Computed values

structural model 3 of SiO2 on (001)-oriented Si, O atom (bonded to 2 Si at 1.62 to 1.64 Å with an angle of 146°; 4.3 Å from the defect's centre; 0.5 Å into the amorphous SiO2 from the interface) at a Si vacancy with added 2 H (charge -1; spin moment 1 μB; 3.4 Å into the Si from the interface) in a stack
functional: PBEsol ΔSCF on HSE06 geometries
remark: atoms' shifts narrowly missed their lab check; one small model of the interface; the mean of any spin-split line
O 1s binding energy shift relative to the average inside the defect-free amorphous SiO2: -1.13 eV

GaN(10-10) whose top Ga and N atoms bear one F and one H respectively, with 3 F substituted for each of 3.0 N per nm², removal of one surface atom as GaF3(g), surface unit cell of 0.99 nm²
functional: HSE06//r2SCAN+rVV10
remark: not checked against measurements; a rebuilt layer, which a real surface needn't reach; an upper bound
E_removal (easiest site found, any ligands from the surface): 1.86 eV

zinc-blende gallium monoarsenide, complex formed by a N-for-As substitution and a Te-for-As substitution (N_As–Te_As), charge +1, Cs symmetry, local vibrational mode: the highest of 3, mainly a stretch of Ga-N
functional: HSE06 at r2SCAN's lattice
harmonic mode frequency ω (64-site supercell, Brillouin zone sampled at one point): 496 cm⁻¹

alpha-Al2O3 (R-3c), Ga on Al's site next to Si on Al's site, charge 0, spin 1/2, about C3 symmetry, nucleus: O with 3 Al at 1.81 to 1.91 Å and 1 Ga at 1.96 Å, 1.96 Å from the atom with the most spin, mean of 3 alike
functional: r2SCAN on HSE06 geometries
remark: this charge is never the stable one; in a test radical the isotropic part was over 25% off the all-electron value
¹⁷O A_iso: -169 MHz
anisotropic part b of the ¹⁷O hyperfine interaction (A∥ = a_iso + 2b): -17.4 MHz